{"compound": "Cd-doped GaSb (F-43m, 5.5×10²⁰ cm⁻³, 3.12% of Ga sites substituted)", "system": "neutral impurity centers of point symmetry -43m, periodically repeated, lattice vectors from the r2SCAN+rVV10 pristine crystal", "method": "r2SCAN meta-GGA", "remark": "not checked against measurements", "average Cd nearest-neighbor distance [angstrom]": 2.732, "displacement Δr of Cd relative to the host lattice site [angstrom]": 0.00, "average nearest-neighbor distance of the replaced atom in the undoped crystal [angstrom]": 2.643}